compound  space group  theory  remark  result
BaCa3S4  P4/mmm, tetragonal  DFT-PBEsol  doubtful  hole mass (harmonic mean over directions) 0.625 m_e
ScMoN3  Pmc21, orthorhombic  r2SCAN+SOC  -  hole mass (harmonic mean over directions) 1.125 m_e
CuAl3P2Se2  P-4m2, tetragonal  HLE17  doubtful  hole mass (harmonic mean over directions) 0.766 m_e
ScGaTe3  Cmc21, orthorhombic  optB88-vdW  doubtful: the gap is so narrow that the bands may be inverted  hole mass (harmonic mean over directions) 0.297 m_e
Cd2Zn2S3Se  Amm2, orthorhombic  mBEEF  -  hole mass (harmonic mean over directions) 0.416 m_e
Ca6Bi3IBr2  C2/m, monoclinic  AM05  -  hole mass (harmonic mean over directions) 0.332 m_e
ScSi2NbO8  I-4m2, tetragonal  DFT-PBEsol  -  hole mass (harmonic mean over directions) 2.459 m_e; shear modulus (Hill average) 106.8 GPa; Young's modulus (Hill average) 276.6 GPa; elastic constant C11 405.3 GPa; elastic constant C12 79.22 GPa
Sr2ZrPbO6  R3, rhombohedral  DFT-r2SCAN  doubtful  hole mass (harmonic mean over directions) 1.160 m_e; highest zone-centre vibration of the computed cell 733.5 cm⁻¹
Mg3HfTi2Ir3Ga3  Imm2, orthorhombic  rev-vdW-DF2  doubtful  hole mass (harmonic mean over directions) 0.590 m_e
InGa3Se4I4  P1, triclinic  r2SCAN+D3(BJ)  -  hole mass (harmonic mean over directions) 0.654 m_e; highest zone-centre vibration of the computed cell 275.6 cm⁻¹; energy of mixing from GaSeI and InSeI in the C2/m structure 3.652 meV/atom
MgCdZnTe3  P63mc, hexagonal  DFT-r2SCAN  -  hole mass (harmonic mean over directions) 0.339 m_e
Al6As5Sb  P-4m2, tetragonal  DFT (LDA)  doubtful  hole mass (harmonic mean over directions) 0.237 m_e
FeGa2  Fddd  r2SCAN+rVV10  -  hole mass (harmonic mean over directions) 0.240 m_e
AlBPSb  P3m1, trigonal  PBEsol+SOC  -  hole mass (harmonic mean over directions) 0.266 m_e
GaPSiSe  P3m1, trigonal  r2SCAN+D3(BJ)  -  hole mass (harmonic mean over directions) 0.362 m_e
TiSn2S3Se3  P3m1, trigonal  TM  -  hole mass (harmonic mean over directions) 0.203 m_e